First-principles data

At the r2SCAN+rVV10 level, near-interface oxygen vacancy in a-Al₂O₃/a-In₃GaZn₂O₈ (2.6 Å into the amorphous In3GaZn2O8 from interface 1, total charge 0, reaction: the O vacancy + H2 → 2 H on its cations) (remark: one path at one site in one model; the reactants have a lower arrangement; not checked against measurements) shows a relative energy of the initial state (zero: separated neutral site and H₂ gas molecule) of 1.15 eV.
According to RPBE, an O vacancy near the interface of amorphous HfO2 on amorphous In3GaZn2O8 (6.3 Å into the amorphous In3GaZn2O8 from interface 2, total charge 0, reaction: the O vacancy + H2 → 2 H on its cations) (remark: one path at one site in one model; may include a change elsewhere in the stack; not checked against measurements) has a relative energy of the initial state (zero: separated neutral site and H₂ gas molecule) of 0.82 eV, a saddle-point energy relative to the neutral site and H₂ at infinite separation of 1.54 eV and a ΔEFS vs. neutral site + H₂(g) of 0.69 eV.
At the HISS level, an O vacancy near the interface of monoclinic HfO₂(001) on amorphous SiO₂ (2.5 Å into the monoclinic HfO2 from interface 1, total charge 0, reaction: among the atoms of the O vacancy + H2, a step that breaks Hf-H and forms Hf-H and Hf-H) (remark: one path at one site in one model; the start was held apart, and is no minimum; not checked against measurements) shows a relative energy of the initial state (zero: separated neutral site and H₂ gas molecule) of 0.27 eV.
At the RPBE level, an O vacancy near the interface of amorphous Al2O3 on amorphous InGa3Zn2O8 (4.9 Å into the amorphous InGa3Zn2O8 from interface 1, total charge 0, reaction: the O vacancy + H2 → 2 H on its cations) (remark: one path at one site in one model; not checked against measurements) shows a relative energy of the initial state (zero: separated neutral site and H₂ gas molecule) of 0.82 eV, a saddle-point energy relative to the neutral site and H₂ at infinite separation of 1.83 eV and a ΔEFS vs. neutral site + H₂(g) of 0.76 eV.